Simulation summary

* TaTiGe (I4/mmm, tetragonal): HSE12s near-Fermi-level density of states (DOS, window half-width ≈ 0.2 eV) 0.396 states/eV per atom
* Ni₆MoHf (P6̄m2, hexagonal): AM05 near-Fermi-level density of states (DOS, window half-width ≈ 0.2 eV) 0.728 states/eV per atom